Calculations on Si incorporated on the Al sublattice in Al3N4Y (space group Cm) (an ordered alloy, on the 2a site with 4 N neighbours at a mean 1.96 Å) with hybrid DFT (HSE06) yield a d_min(Si–N), q = +1 of 1.78 Å, a displacement of Si from the lattice site in charge state +1 of 0.14 Å, a d_min(Si–N), q = -1 of 1.81 Å and a displacement of Si from the lattice site in charge state -1 of 0.31 Å.
Calculations on Si incorporated on the N sublattice in ordered Sc0.125Al0.875N (space group Cm) (an ordered alloy, on the 2a site with 4 Al neighbours at a mean 1.94 Å) with hybrid DFT (HSE06) yield a d_min(Si–N), q = +5 of 1.76 Å, a displacement of Si from the lattice site in charge state +5 of 1.52 Å, a d_min(Si–Al), q = +1 of 2.34 Å, a displacement of Si from the lattice site in charge state +1 of 0.19 Å, a d_min(Si–Al), q = 0 of 2.28 Å and a displacement of Si from the lattice site in charge state 0 of 0.12 Å.